low-temperature quartz SiO2(0001) with 9.7 F per nm², etch step (*O)SiF3 + Cl(g) → *O• + SiClF3(g) (Cl• breaking the last Si-O back bond, from the Si side; once the site has reacted with 1 HF), lateral cell area of 1.44 nm²; transition-state theory on rev-vdW-DF2//r²SCAN+rVV10 (remark: r2SCAN+rVV10 missed its lab check on barriers; semilocal DFT tends to lower or remove radicals' barriers; the products lie above the transition state); log10 k_ads→TS (s⁻¹) at 25 °C, adsorbed state as reactant: -6.6; log10 k_ads→TS (s⁻¹) at 250 °C, adsorbed state as reactant: 1.4
(10-10) face of beta-Si3N4 carrying 4.5 NH2 and 4.5 NH groups per square nanometer, etch step (*N)3Si(NH2) + HF(g) + NH3(g) → (*N)3SiF + NH3(g) + NH3(g) (HF replacing NH2, with NH3 as the proton's relay), periodic slab with a lateral area of 1.32 nm²; transition-state theory on r²SCAN+rVV10 (remark: this method missed its lab check on barriers); log10 of the elementary-step rate constant in s⁻¹ from the adsorbed state at T = 25 °C: 0.2; log10 of the elementary-step rate constant in s⁻¹ from the adsorbed state at T = 250 °C: 6.2; log10 of the elementary-step rate constant in s⁻¹ from the adsorbed state at T = 600 °C: 9.5